Relaxed structures from a DFT study of these cases:
- a Ga vacancy with added H near the interface of Si3N4 on the polar faces of Al0.25Ga0.75N
- a Ga vacancy near the interface of Si3N4 on the polar faces of Al0.25Ga0.75N

They can include metastable forms and reference structures, such as a clean host or a free molecule. Learned potentials proposed many of the starting structures, and made any amorphous part.

A periodic cell (Al20Ga54H22N146Si50, charge +1, net moment 1 μB), relaxed in r2SCAN:
292
Lattice="11.4786 0 0 -0.4415 11.4701 0 -0.3003 -0.2072 23.7841" pbc="T T T"
H 7.251 10.321 0.012
N 10.196 1.201 0.465
N 0.041 6.63 0.536
N 9.173 4.407 0.675
N 6.986 1.98 0.772
N 3.83 2.715 0.833
N 0.749 3.521 0.833
N 6.087 5.025 0.766
N 2.125 8.897 0.825
N 10.559 9.679 0.805
N 4.3 11.082 0.773
N 1.635 0.417 0.931
N 8.299 7.367 0.911
N 5.237 8.041 0.897
N 3.097 5.8 0.953
N 7.462 10.423 0.995
Ga 8.736 2.496 1.238
Al 0.401 1.677 1.347
Ga 10.135 7.857 1.322
Al 9.245 10.965 1.299
Ga 6.533 0.28 1.422
Ga 3.358 0.892 1.437
Ga 5.688 3.185 1.399
Ga 10.948 4.868 1.396
Ga 7.834 5.568 1.442
Al 4.769 6.27 1.448
Ga 1.784 7.055 1.369
Al 0.837 10.185 1.397
Ga 2.573 4.085 1.459
Ga 6.981 8.631 1.528
Ga 3.899 9.332 1.488
N 8.786 2.51 3.244
N 9.224 10.933 3.217
N 0.359 1.749 3.257
N 10.963 4.835 3.304
N 10.1 7.834 3.281
N 0.86 10.073 3.305
N 6.521 0.204 3.366
N 3.486 0.949 3.379
N 5.659 3.313 3.356
N 2.575 4.053 3.402
N 7.82 5.537 3.362
N 4.819 6.323 3.366
N 1.738 7.106 3.358
N 6.94 8.607 3.435
N 3.893 9.318 3.412
Ga 1.68 0.437 3.92
Ga 10.097 1.238 3.925
Ga 6.996 2.007 3.932
Ga 9.199 4.278 3.946
Al 3.04 5.824 3.927
Ga 10.548 9.645 3.911
Ga 3.9 2.745 3.989
Ga 0.803 3.508 3.962
Al 6.083 5.049 3.97
Ga -0.03 6.598 3.973
Ga 8.321 7.336 3.956
Al 5.209 8.076 4.008
Al 2.133 8.854 3.99
Ga 7.449 10.428 3.951
Ga 4.339 11.138 4.035
N 2.998 5.835 5.85
N 1.687 0.453 5.882
N 10.101 1.223 5.875
N 6.989 1.948 5.905
N 3.893 2.74 5.932
N 0.777 3.533 5.918
N 9.252 4.289 5.898
N 6.101 5.032 5.856
N -0.025 6.54 5.921
N 8.32 7.345 5.89
N 5.185 8.122 5.889
N 2.159 8.84 5.884
N 10.535 9.636 5.863
N 7.415 10.444 5.901
N 4.364 11.122 5.987
Al 6.546 0.2 6.529
Ga 8.767 2.484 6.511
Ga 5.667 3.247 6.531
Ga 2.57 4.043 6.521
Al 10.985 4.789 6.511
Ga 7.869 5.544 6.484
Ga 4.772 6.313 6.514
Al 1.722 7.093 6.485
Ga 10.108 7.85 6.457
Ga 6.971 8.637 6.489
Al 3.88 9.357 6.527
Ga 9.218 10.902 6.5
Ga 3.44 0.951 6.57
Ga 0.386 1.723 6.555
Ga 0.823 10.136 6.582
N 6.53 0.204 8.44
N 10.996 4.782 8.413
N 7.824 5.541 8.426
N 1.734 7.09 8.381
N 10.075 7.797 8.392
N 6.938 8.616 8.442
N 3.922 9.316 8.42
N 9.082 11.03 8.409
N 3.421 1.007 8.537
N 0.423 1.7 8.535
N 8.765 2.497 8.46
N 5.635 3.276 8.496
N 2.615 4.005 8.489
N 4.829 6.306 8.479
N 0.928 10.212 8.484
H 10.332 8.74 8.701
Ga 9.204 4.306 9.019
Al 6.108 5.023 9.043
Ga -0.014 6.581 9.01
Ga 8.285 7.344 8.998
Al 5.214 8.084 9.023
Ga 10.115 1.226 9.124
Ga 6.988 1.986 9.083
Al 3.901 2.751 9.096
Ga 0.846 3.507 9.122
Ga 3.024 5.813 9.084
Ga 2.112 8.876 9.113
Ga 7.417 10.386 9.097
Ga 4.292 11.124 9.056
Al 1.698 0.418 9.171
N 9.201 4.319 10.949
N 6.138 5.008 10.946
N -0.011 6.656 10.936
N 8.353 7.394 10.907
N 5.219 8.084 10.917
N 3.911 2.77 11.01
N 4.268 11.047 11.008
N 1.696 0.457 11.121
N 10.077 1.295 11.069
N 7.046 1.98 11.065
N 0.823 3.501 11.137
N 2.969 5.842 11.052
N 2.178 8.814 11.099
N 7.447 10.412 11.058
Ga 10.971 4.874 11.516
Ga 4.792 6.276 11.55
Ga 6.469 0.164 11.58
Al 8.791 2.586 11.575
Ga 5.685 3.234 11.614
Ga 7.873 5.628 11.571
Ga 10.103 7.896 11.566
Ga 6.989 8.602 11.559
Al 3.933 9.265 11.597
Ga 3.492 0.968 11.7
Al 0.359 1.709 11.666
Al 1.674 7.085 11.673
N 10.562 9.783 11.683
Ga 2.61 4.052 11.751
Ga 9.104 11.068 11.837
Ga 0.998 10.141 11.941
H 0.229 1.553 13.249
H 3.797 1.153 13.292
N 6.108 0.002 13.416
N 8.932 2.957 13.387
N 10.79 5.213 13.447
N 6.977 8.287 13.447
N 8.073 5.785 13.494
N 4.999 6.114 13.461
N 9.992 7.805 13.475
N 1.409 7.146 13.558
N 4.066 8.69 13.561
N 5.585 3.151 13.738
N 2.982 4.259 13.687
N 9.021 0.019 13.83
H 6.565 3.384 13.94
H -0.025 4.541 13.863
Si 9.144 4.577 13.932
H 4.269 9.628 13.946
N 1.618 9.836 13.857
Si 8.389 7.429 14.007
Si 5.49 7.632 14.048
Si -0.207 6.844 14.118
Si 4.61 4.659 14.235
H 0.446 2.677 14.291
Si 2.403 8.343 14.334
Si 5.602 1.337 14.42
H 9.328 10.993 14.371
Si 6.958 11.195 14.496
Si 8.829 1.741 14.576
N 0.541 3.417 15.005
N 7.247 1.398 15.146
Si 0.905 10.609 15.128
Si 2.139 3.947 15.161
N 1.526 0.818 15.371
N 10.676 10.656 15.537
N 9.194 4.337 15.602
N 3.332 2.789 15.728
N 8.468 7.878 15.709
N 4.652 0.495 15.758
N 10.093 1.853 15.772
N 5.692 7.662 15.759
N 6.582 10.187 15.792
N -0.384 6.808 15.868
Si 10.605 3.476 16.035
N 4.731 4.849 15.959
N 2.813 8.046 16.022
Si -0.107 0.818 16.136
Si 3.024 1.187 16.124
H 9.03 5.131 16.208
N 1.952 5.29 16.259
Si 7.037 8.601 16.301
Si 9.804 7.602 16.753
Si 4.38 7.947 16.759
N 1.288 10.037 16.765
Si 5.269 10.885 16.781
H 6.429 2.073 16.922
Si 4.563 3.37 16.857
Si 0.489 5.776 17.017
Si 3.452 5.422 17.064
Si -0.365 10.212 17.163
N 4.243 9.597 17.381
N 11.075 4.227 17.47
Si 2.51 9.175 17.465
N 5.701 2.372 17.579
H 6.816 6.054 17.688
N 2.598 1.375 17.774
N 10.298 8.929 17.797
N -0.139 0.334 17.863
N 9.401 6.447 17.942
N 6.853 0.135 18.031
N 3.491 4.014 18.044
N 4.071 6.717 17.962
N 7.083 8.777 18.011
H 1.97 0.665 18.129
N 0.604 6.763 18.448
H 8.739 2.153 18.52
Si 7.929 6.002 18.649
Si 7.372 10.371 18.738
Si 2.67 2.741 18.799
Si 10.061 3.898 18.913
Si 5.917 1.284 19.02
N 9.645 2.218 18.976
N 8.357 4.438 19.196
Si 10.566 6.525 19.233
N 2.113 8.855 19.194
Si 10.361 0.698 19.281
N 8.979 10.684 19.357
Si 10.108 9.307 19.503
Si 6.504 8.136 19.58
Si 4.281 6.293 19.69
N 4.98 -0.054 19.809
N 1.299 3.037 19.82
Si 1.606 7.278 19.803
N 10.933 4.989 19.934
N 3.822 2.31 19.967
N 5.423 4.91 20.012
N 2.567 5.867 20.124
N 7.499 6.869 20.102
N 4.896 7.936 20.133
N 6.404 2.488 20.23
N 9.898 7.782 20.176
N 6.641 9.766 20.175
N 2.142 0.332 20.348
Si 7.114 4.055 20.297
Si 1.719 10.075 20.433
Si 1.126 4.662 20.473
N -0.026 9.898 20.452
Si 3.774 0.749 20.648
Si 4.897 3.379 20.616
Si 4.783 9.748 20.662
Si 1.126 1.602 20.907
N 10.987 0.943 20.995
H -0.386 10.712 20.969
Si 8.694 7.381 21.329
N 0.707 7.375 21.416
H 0.169 8.241 21.378
N 3.136 9.891 21.527
Si 7.261 10.106 21.776
N 8.364 0.295 22.007
N 7.346 4.33 22.033
N 0.779 4.835 22.184
N 9.547 6.035 22.213
N 8.205 8.757 22.175
N 4.071 0.952 22.325
N 4.503 3.656 22.267
N 5.529 10.159 22.261
H 7.562 0.837 22.351
Si 9.804 1.263 22.375
N 1.667 2.302 22.39
N 10.109 3.044 22.372
H 5.469 6.144 22.393
Si -0.163 6.247 22.504
Si 8.957 4.41 22.688
Si 5.764 4.755 22.801
Si 4.048 10.838 22.812
Si 3.421 2.418 22.899
Si 0.369 3.354 22.895
H 1.903 8.668 23.588
H 10.203 9.446 23.565
H 7.94 7.312 23.684
H 4.963 7.89 23.66

A periodic cell (Al20Ga54H22N146Si50, charge +2), relaxed in r2SCAN:
292
Lattice="11.4786 0 0 -0.4415 11.4701 0 -0.3003 -0.2072 23.7841" pbc="T T T"
H 7.248 10.319 0.01
N 10.196 1.201 0.463
N 0.039 6.631 0.534
N 9.172 4.406 0.674
N 6.987 1.981 0.796
N 3.83 2.716 0.832
N 0.747 3.523 0.833
N 6.085 5.025 0.763
N 2.125 8.899 0.82
N 10.559 9.681 0.799
N 4.3 11.083 0.774
N 1.637 0.423 0.948
N 8.298 7.366 0.908
N 5.237 8.042 0.892
N 3.093 5.801 0.959
N 7.46 10.423 0.992
Ga 8.746 2.5 1.242
Ga 10.131 7.86 1.323
Al 9.243 10.965 1.299
Ga 6.532 0.27 1.427
Ga 3.37 0.896 1.444
Al 0.392 1.687 1.35
Ga 5.682 3.194 1.406
Ga 10.946 4.872 1.399
Ga 7.834 5.569 1.443
Al 4.775 6.274 1.446
Ga 1.776 7.06 1.371
Al 0.833 10.177 1.396
Ga 2.568 4.079 1.462
Ga 6.982 8.631 1.529
Ga 3.9 9.33 1.489
N 8.787 2.51 3.242
N 9.225 10.935 3.213
N 0.36 1.751 3.256
N 10.963 4.838 3.304
N 10.101 7.838 3.279
N 0.86 10.079 3.301
N 6.524 0.207 3.368
N 3.486 0.953 3.381
N 5.66 3.315 3.356
N 2.576 4.058 3.4
N 7.821 5.539 3.36
N 4.817 6.325 3.361
N 1.739 7.108 3.354
N 6.941 8.609 3.433
N 3.894 9.321 3.409
Ga 1.68 0.443 3.924
Ga 10.098 1.235 3.931
Ga 6.998 2.009 3.939
Ga 9.199 4.281 3.949
Al 3.041 5.828 3.933
Ga 10.545 9.65 3.911
Ga 3.901 2.75 3.993
Ga 0.802 3.512 3.966
Al 6.084 5.052 3.972
Ga -0.032 6.601 3.974
Ga 8.322 7.338 3.957
Al 5.211 8.079 4.008
Al 2.135 8.858 3.986
Ga 7.455 10.428 3.956
Ga 4.341 11.14 4.037
N 2.999 5.84 5.85
N 1.691 0.462 5.88
N 10.103 1.228 5.874
N 6.991 1.953 5.905
N 3.894 2.746 5.932
N 0.779 3.539 5.917
N 9.253 4.293 5.897
N 6.102 5.037 5.856
N -0.024 6.548 5.92
N 8.322 7.35 5.889
N 5.185 8.127 5.887
N 2.161 8.844 5.879
N 10.537 9.646 5.861
N 7.418 10.448 5.9
N 4.366 11.127 5.987
Al 6.551 0.205 6.533
Ga 8.77 2.487 6.517
Ga 5.67 3.253 6.535
Ga 2.571 4.049 6.525
Al 10.985 4.795 6.513
Ga 7.872 5.549 6.485
Ga 4.774 6.319 6.516
Al 1.722 7.097 6.486
Ga 10.108 7.858 6.459
Ga 6.972 8.643 6.491
Al 3.882 9.363 6.525
Ga 9.217 10.911 6.535
Ga 3.445 0.957 6.571
Ga 0.385 1.731 6.559
Ga 0.826 10.143 6.561
N 6.53 0.21 8.44
N 10.999 4.791 8.414
N 7.828 5.546 8.426
N 1.735 7.097 8.379
N 10.076 7.808 8.391
N 6.939 8.625 8.439
N 3.927 9.323 8.418
N 9.12 11.001 8.425
N 3.429 1.013 8.536
N 0.423 1.705 8.535
N 8.767 2.504 8.46
N 5.637 3.281 8.496
N 2.616 4.012 8.489
N 4.832 6.313 8.479
N 0.991 10.232 8.459
H 10.296 8.759 8.705
Ga 9.209 4.309 9.021
Al 6.111 5.029 9.042
Ga -0.014 6.591 9.013
Ga 8.285 7.352 8.996
Al 5.222 8.089 9.027
Ga 10.109 1.201 9.12
Ga 6.991 1.99 9.086
Al 3.903 2.763 9.103
Ga 0.847 3.513 9.126
Ga 3.027 5.819 9.086
Ga 2.128 8.867 9.123
Ga 7.45 10.399 9.089
Ga 4.301 11.13 9.059
Al 1.704 0.444 9.183
N 6.145 5.014 10.943
N -0.009 6.665 10.938
N 8.355 7.403 10.906
N 5.22 8.093 10.92
N 3.912 2.78 11.015
N 9.204 4.324 10.952
N 2.974 5.854 11.048
N 4.269 11.055 11.011
N 1.705 0.47 11.128
N 10.079 1.302 11.066
N 7.046 1.984 11.066
N 0.826 3.509 11.136
N 2.177 8.824 11.1
N 7.452 10.418 11.052
Ga 10.976 4.882 11.509
Ga 4.798 6.281 11.546
Ga 10.11 7.933 11.544
Ga 6.481 0.165 11.575
Al 8.793 2.584 11.574
Ga 5.689 3.241 11.62
Ga 7.879 5.637 11.552
Ga 6.992 8.615 11.554
Al 3.931 9.272 11.599
Ga 3.501 0.979 11.694
Al 0.357 1.719 11.665
Al 1.676 7.092 11.669
N 10.564 9.786 11.688
Ga 2.609 4.069 11.766
Ga 9.135 11.049 11.812
Ga 0.962 10.142 11.932
H 0.228 1.555 13.249
H 3.88 1.182 13.31
N 6.098 -0.015 13.41
N 8.924 2.962 13.389
N 10.805 5.198 13.446
N 6.975 8.299 13.45
N 8.095 5.802 13.49
N 5.038 6.107 13.457
N 9.98 7.736 13.456
N 1.405 7.161 13.559
N 4.068 8.685 13.563
N 5.577 3.157 13.724
N 2.966 4.298 13.677
N 9.004 0.029 13.832
H -0.012 4.517 13.854
Si 9.159 4.571 13.932
H 4.273 9.624 13.948
N 1.632 9.846 13.86
H 6.553 3.378 13.951
Si 8.372 7.446 14.018
Si 5.492 7.633 14.048
Si -0.19 6.817 14.125
Si 4.59 4.654 14.223
H 0.446 2.661 14.299
Si 2.403 8.353 14.329
Si 5.543 1.329 14.387
H 9.314 10.998 14.357
Si 6.945 11.2 14.494
Si 8.81 1.738 14.572
N 0.545 3.402 15.012
N 7.214 1.401 15.123
Si 2.155 3.929 15.141
Si 0.9 10.606 15.127
N 1.511 0.815 15.375
N 10.67 10.644 15.538
N 9.203 4.345 15.603
N 3.342 2.764 15.717
N 8.473 7.892 15.711
N 4.636 0.473 15.761
N 10.075 1.85 15.774
N 5.696 7.659 15.761
N 6.574 10.187 15.792
N -0.381 6.8 15.872
Si 10.605 3.466 16.035
N 4.721 4.84 15.953
N 2.817 8.044 16.022
Si -0.123 0.811 16.131
Si 3.008 1.182 16.134
H 9.043 5.139 16.209
N 1.953 5.275 16.261
Si 7.034 8.606 16.302
Si 4.545 3.353 16.842
Si 9.808 7.6 16.755
Si 4.383 7.932 16.763
N 1.285 10.033 16.769
Si 5.263 10.884 16.777
H 6.41 2.055 16.912
Si 0.491 5.759 17.018
Si 3.453 5.407 17.064
Si -0.368 10.209 17.163
N 4.237 9.588 17.381
N 11.071 4.218 17.475
Si 2.504 9.169 17.468
N 5.683 2.349 17.573
H 6.812 6.049 17.689
N 2.585 1.362 17.784
N 10.302 8.923 17.803
N -0.15 0.328 17.862
N 9.399 6.447 17.944
N 6.848 0.127 18.032
N 4.066 6.708 17.963
N 7.08 8.774 18.013
H 1.966 0.651 18.15
N 3.494 4.007 18.052
H 8.738 2.147 18.515
N 0.605 6.752 18.451
Si 7.928 5.997 18.647
Si 7.368 10.368 18.74
Si 2.668 2.735 18.797
Si 10.059 3.889 18.915
Si 5.909 1.276 19.014
N 9.638 2.212 18.985
N 8.358 4.437 19.199
Si 10.565 6.521 19.233
N 2.11 8.848 19.197
Si 10.356 0.692 19.281
N 8.975 10.678 19.362
Si 10.105 9.307 19.503
Si 6.503 8.134 19.578
Si 4.279 6.286 19.687
N 4.977 -0.065 19.811
N 1.302 3.032 19.829
Si 1.607 7.271 19.803
N 10.938 4.985 19.934
N 3.821 2.301 19.967
N 5.426 4.908 20.014
N 2.568 5.862 20.131
N 7.502 6.869 20.102
N 4.896 7.929 20.133
N 6.399 2.485 20.219
N 9.894 7.779 20.178
N 6.639 9.761 20.178
Si 7.114 4.051 20.296
N 2.139 0.323 20.356
Si 1.716 10.068 20.438
Si 1.135 4.658 20.476
N -0.03 9.89 20.458
Si 3.771 0.743 20.649
Si 4.893 3.376 20.61
Si 4.781 9.738 20.665
Si 1.122 1.594 20.91
N 10.984 0.936 20.997
H -0.392 10.702 20.978
Si 8.691 7.377 21.335
N 0.696 7.369 21.411
H 0.167 8.241 21.38
N 3.133 9.882 21.532
Si 7.259 10.103 21.776
N 8.361 0.293 22.006
N 7.345 4.322 22.032
N 0.779 4.831 22.186
N 9.546 6.028 22.211
N 8.204 8.754 22.178
H 7.555 0.84 22.331
N 4.072 0.946 22.326
N 4.502 3.65 22.264
N 5.528 10.154 22.263
Si 9.802 1.26 22.373
N 1.663 2.291 22.398
N 10.108 3.04 22.369
H 5.468 6.141 22.389
Si -0.166 6.242 22.506
Si 8.955 4.404 22.688
Si 5.763 4.753 22.797
Si 4.047 10.832 22.813
Si 3.421 2.413 22.898
Si 0.364 3.35 22.896
H 1.905 8.668 23.583
H 10.2 9.445 23.56
H 7.936 7.313 23.682
H 4.965 7.894 23.656

A periodic cell (Al20Ga54H22N146Si50, charge +2), relaxed in r2SCAN:
292
Lattice="11.4786 0 0 -0.4415 11.4701 0 -0.3003 -0.2072 23.7841" pbc="T T T"
H 7.246 10.325 0.013
N 10.194 1.202 0.469
N 0.037 6.631 0.537
N 9.171 4.406 0.678
N 6.985 1.981 0.79
N 3.829 2.717 0.837
N 0.744 3.523 0.839
N 6.083 5.025 0.767
N 2.123 8.9 0.825
N 10.559 9.682 0.804
N 4.298 11.083 0.779
N 8.295 7.366 0.909
N 5.233 8.041 0.895
N 1.635 0.424 0.962
N 3.09 5.801 0.969
N 7.459 10.424 0.995
Ga 8.74 2.5 1.247
Ga 10.127 7.86 1.323
Al 9.241 10.965 1.303
Ga 6.533 0.275 1.431
Ga 3.371 0.897 1.45
Al 0.387 1.689 1.358
Ga 5.684 3.192 1.41
Ga 10.943 4.872 1.403
Ga 7.832 5.57 1.447
Ga 1.773 7.061 1.374
Al 0.832 10.177 1.405
Ga 2.565 4.078 1.467
Al 4.774 6.274 1.452
Ga 6.979 8.632 1.529
Ga 3.899 9.331 1.493
N 8.785 2.51 3.249
N 9.223 10.934 3.217
N 0.358 1.75 3.267
N 10.96 4.838 3.309
N 10.098 7.838 3.277
N 0.859 10.077 3.31
N 6.523 0.207 3.371
N 3.486 0.953 3.386
N 5.659 3.315 3.361
N 2.573 4.057 3.406
N 7.819 5.538 3.362
N 4.816 6.324 3.366
N 1.738 7.109 3.357
N 6.938 8.61 3.432
N 3.894 9.32 3.413
Ga 1.681 0.444 3.928
Ga 10.093 1.233 3.937
Ga 6.996 2.009 3.944
Al 3.04 5.827 3.937
Ga 10.539 9.645 3.914
Ga 3.902 2.751 3.998
Ga 0.798 3.514 3.972
Ga 9.197 4.281 3.956
Al 6.084 5.052 3.977
Ga -0.037 6.604 3.978
Ga 8.32 7.339 3.96
Al 5.211 8.078 4.012
Al 2.139 8.857 3.989
Ga 7.451 10.426 3.96
Ga 4.343 11.14 4.039
N 1.692 0.456 5.892
N 10.101 1.222 5.884
N 6.99 1.952 5.911
N 3.892 2.745 5.937
N 0.776 3.537 5.924
N 9.252 4.293 5.904
N 6.1 5.036 5.86
N 2.997 5.839 5.854
N -0.02 6.55 5.917
N 8.314 7.352 5.883
N 5.182 8.124 5.89
N 2.163 8.849 5.887
N 10.533 9.642 5.864
N 7.416 10.446 5.904
N 4.367 11.126 5.989
Al 6.552 0.203 6.537
Ga 8.768 2.488 6.521
Ga 5.67 3.253 6.539
Ga 2.568 4.048 6.53
Al 10.982 4.803 6.521
Ga 7.871 5.555 6.495
Ga 4.773 6.317 6.521
Al 1.72 7.095 6.49
Ga 10.099 7.858 6.502
Ga 6.971 8.639 6.496
Al 3.889 9.361 6.526
Ga 0.825 10.136 6.521
Ga 9.211 10.898 6.542
Ga 3.451 0.958 6.571
Ga 0.382 1.73 6.566
N 6.526 0.207 8.444
N 11.004 4.777 8.421
N 7.812 5.531 8.431
N 1.732 7.096 8.384
N 10.053 7.729 8.373
N 6.933 8.622 8.443
N 3.914 9.326 8.421
N 9.12 10.99 8.437
N 3.417 0.996 8.539
N 0.422 1.697 8.541
N 8.766 2.497 8.466
N 5.63 3.273 8.501
N 2.615 4.004 8.494
N 4.824 6.312 8.483
N 0.904 10.204 8.493
H -0.033 9.913 8.796
Ga 9.207 4.314 9.023
Al 6.101 5.025 9.049
Ga -0.036 6.617 9.016
Ga 8.309 7.363 8.992
Al 5.22 8.089 9.028
Ga 10.104 1.2 9.132
Ga 6.988 1.987 9.091
Al 3.899 2.751 9.106
Ga 0.846 3.51 9.137
Ga 3.022 5.813 9.091
Ga 2.159 8.844 9.131
Ga 7.448 10.393 9.091
Ga 4.308 11.129 9.069
Al 1.717 0.465 9.195
N 6.138 5.011 10.949
N -0.009 6.663 10.944
N 8.346 7.402 10.909
N 5.213 8.093 10.922
N 3.907 2.773 11.017
N 9.202 4.324 10.955
N 4.268 11.054 11.018
N 1.699 0.465 11.126
N 10.076 1.303 11.073
N 7.044 1.984 11.071
N 0.825 3.506 11.144
N 2.971 5.852 11.053
N 2.173 8.826 11.102
N 7.448 10.419 11.057
Ga 10.974 4.884 11.51
Ga 10.105 7.94 11.523
Ga 6.478 0.166 11.583
Al 8.79 2.586 11.579
Ga 5.683 3.238 11.622
Ga 7.876 5.639 11.551
Ga 4.795 6.281 11.55
Ga 6.988 8.612 11.553
Al 3.93 9.273 11.607
Ga 3.496 0.975 11.71
Al 0.353 1.716 11.673
Al 1.672 7.09 11.673
N 10.563 9.793 11.686
Ga 2.608 4.066 11.771
Ga 9.131 11.047 11.817
Ga 0.958 10.141 11.948
H 3.827 1.168 13.311
H 0.231 1.546 13.256
N 6.095 -0.002 13.42
N 8.922 2.963 13.394
N 10.803 5.2 13.449
N 9.977 7.738 13.447
N 8.093 5.803 13.492
N 5.036 6.108 13.463
N 6.972 8.302 13.452
N 1.405 7.162 13.562
N 4.066 8.686 13.568
N 5.574 3.154 13.732
N 2.966 4.298 13.681
N 9.003 0.03 13.837
H 6.552 3.38 13.949
H -0.014 4.52 13.857
Si 9.158 4.573 13.935
N 1.631 9.846 13.866
Si 8.372 7.449 14.016
H 4.271 9.625 13.953
Si -0.195 6.821 14.122
Si 5.492 7.634 14.052
Si 4.589 4.656 14.229
H 0.446 2.663 14.303
Si 2.402 8.352 14.334
Si 5.564 1.339 14.411
H 9.313 10.999 14.361
Si 6.946 11.202 14.499
Si 8.814 1.74 14.578
N 0.545 3.405 15.014
N 7.222 1.403 15.14
Si 2.154 3.931 15.144
Si 0.9 10.608 15.133
N 1.512 0.816 15.381
N 10.67 10.646 15.543
N 9.202 4.347 15.606
N 3.342 2.767 15.721
N 8.474 7.896 15.711
N 4.64 0.48 15.768
N 10.079 1.852 15.779
N 5.695 7.661 15.766
N 6.574 10.19 15.797
N -0.383 6.804 15.872
Si 10.606 3.469 16.038
N 4.721 4.843 15.959
N 2.817 8.046 16.027
Si -0.121 0.813 16.137
Si 3.009 1.186 16.139
H 9.043 5.14 16.212
N 1.952 5.279 16.263
Si 7.034 8.607 16.305
Si 4.543 3.356 16.849
Si 9.807 7.602 16.756
Si 4.383 7.934 16.767
N 1.284 10.034 16.774
Si 5.264 10.886 16.783
H 6.413 2.063 16.924
Si 0.49 5.763 17.019
Si 3.451 5.41 17.069
Si -0.369 10.21 17.168
N 4.236 9.59 17.384
N 11.071 4.221 17.478
Si 2.503 9.17 17.474
N 5.68 2.352 17.58
H 6.812 6.05 17.692
N 2.584 1.365 17.788
N 10.3 8.924 17.806
N -0.151 0.329 17.867
N 9.399 6.448 17.946
N 6.846 0.129 18.038
N 4.065 6.71 17.968
N 7.08 8.776 18.016
N 3.49 4.011 18.057
H 1.971 0.65 18.157
H 8.737 2.149 18.521
N 0.604 6.755 18.453
Si 7.927 5.998 18.649
Si 7.368 10.369 18.745
Si 2.667 2.736 18.802
Si 10.059 3.891 18.918
Si 5.906 1.277 19.021
N 9.639 2.214 18.989
N 8.358 4.438 19.202
Si 10.565 6.522 19.235
N 2.11 8.849 19.202
Si 10.356 0.693 19.286
N 8.974 10.68 19.366
Si 10.104 9.308 19.506
Si 6.502 8.135 19.582
Si 4.279 6.286 19.692
N 4.975 -0.065 19.816
N 1.302 3.033 19.836
Si 1.606 7.272 19.808
N 10.938 4.986 19.937
N 3.822 2.301 19.969
N 5.425 4.909 20.018
N 2.566 5.864 20.136
N 7.502 6.87 20.105
N 4.895 7.93 20.137
N 6.4 2.487 20.224
N 9.893 7.779 20.181
N 6.638 9.762 20.182
Si 7.114 4.053 20.3
N 2.138 0.324 20.361
Si 1.715 10.069 20.444
Si 1.135 4.659 20.482
N -0.031 9.891 20.461
Si 4.892 3.377 20.614
Si 3.77 0.743 20.654
Si 4.78 9.739 20.671
Si 1.121 1.595 20.915
N 10.983 0.936 21.002
H -0.393 10.703 20.981
Si 8.69 7.377 21.338
N 0.695 7.37 21.415
H 0.164 8.241 21.384
N 3.132 9.882 21.538
Si 7.259 10.103 21.781
N 8.36 0.293 22.013
N 7.344 4.323 22.036
N 0.778 4.832 22.192
N 9.545 6.028 22.214
N 8.204 8.754 22.181
N 4.069 0.947 22.331
N 4.5 3.652 22.268
N 5.527 10.154 22.268
H 7.556 0.836 22.351
Si 9.8 1.26 22.378
N 1.661 2.29 22.405
N 10.107 3.041 22.374
H 5.467 6.141 22.393
Si -0.168 6.242 22.509
Si 8.954 4.404 22.692
Si 5.762 4.753 22.801
Si 4.046 10.833 22.818
Si 3.42 2.414 22.903
Si 0.363 3.35 22.901
H 1.902 8.671 23.588
H 10.203 9.449 23.564
H 7.933 7.311 23.683
H 4.96 7.891 23.658
